DFT results

orthorhombic CeMgSn in Pnma, #62 was studied in DFT (r2SCAN), where its energy of formation equals -0.63 eV/atom. hexagonal Ti$_5$Sb$_3$N in P6$_3$/mcm, #193 was studied in DFT (r2SCAN), where its energy of formation equals -0.83 eV/atom.